| compound | symmetry | theory | theoretical band gap [eV] | experiment |
|---|---|---|---|---|
| triclinic NbHf₂InO₈ | P1, #1 | r2SCANh | 4.32 | - |
| orthorhombic Sn₂O₂F₉ | Immm, #71 | DFT-PBE | 0.66 | - |
| Li3Mg5SnBi3 | R3m | hybrid DFT (HSE06) | 0.90 | - |
| monoclinic RbSbS₃ | P2₁, #4 | HSEsol | 2.49 | - |
| monoclinic In₂Te₃ | Cc, #9 | hybrid DFT (HSE06) | 1.21 | In2Te3 (F-43m): band gap 1.04 eV (298 K, indirect) |
| KCl2 | I4/mmm | r2SCAN+rVV10 | 2.69 | - |
| trigonal BaB₂S₂O₁₀ | P3₂21, #154 | an optimally tuned hybrid with spin-orbit coupling | 10.08 | - |
| monoclinic Al₂Ca₃P₄ | C2/c, #15 | hybrid DFT (HSE06) | 1.93 | - |
| orthorhombic Pd₃P | Pnma, #62 | DFT-PBE | 0.00 | band gap 0 eV (Fe3C type, oP16, a metal, no gap) |
| tetragonal Li₃SbSe₄ | I4̄2m, #121 | hybrid DFT (HSE06) | 2.47 | - |
| tetragonal BaSrO₄ | P4/mmm, #123 | hybrid DFT (HSE06) | 4.08 | - |
| Sr2CaBr6 | Pbcn | r2SCAN+rVV10 | 5.25 | - |
| rhombohedral NiCo₄ | R3̄m, #166 | DFT (r2SCAN) | 0.00 | - |
| Mo5Te7Se3 | R3m | hybrid DFT (HSE06) | 0.23 | - |
| orthorhombic V₃BN | Cmcm, #63 | DFT (r2SCAN) | 0.00 | - |
| triclinic In₂Ni₅Si₆O₂₀ | P1̄, #2 | r2SCAN+U | 3.76 | - |